Computed values

compound & space group & method & shear modulus G [GPa] & modulus of elasticity in tension [GPa] \\
\hline
La$_{4}$Te$_{7}$ & No. 117 & r2SCAN+rVV10 & 28 & 72 \\
Ca$_{3}$Tl$_{4}$ & No. 148 & r²SCAN & 16 & 41 \\
MgZn$_{2}$S$_{3}$ & No. 9 & r²SCAN & 29 & 77 \\
NdCoGe & No. 129 & r²SCAN & 45 & 113 \\
PdTi2Se4 & C2/m & r2SCAN+rVV10 & 35 & 91 \\
Fe$_{5}$GeB$_{2}$ & No. 140 & r²SCAN & 114 & 287 \\
Fe$_{2}$Co$_{3}$Si & No. 164 & r²SCAN & 122 & 308 \\
Zr5N6 & C2/m & r²SCAN & 147 & 360 \\